Simulation summary

Ru(0001) slab with an ordered (2×2) overlayer of O adatoms in threefold hcp positions (¼ monolayer), surface Ru atom (bonded to 9 Ru, and to Cl of the adsorbate; 1.2 Å below the adsorbate-free surface's top heavy atom; one of 2 alike) beside intact adsorbed NbCl5, surface coverage 0.99 nm⁻²; PBEsol ΔSCF on r2SCAN+rVV10 geometries (remark: its lab check passed, but had no case like this); Ru 3d5/2 BE (vs. E_F, one-point calibration to experiment) 279.71 eV; ruthenium 3d5/2 core-electron binding energy shift (ΔCEBE) from the same level in the substrate -0.29 eV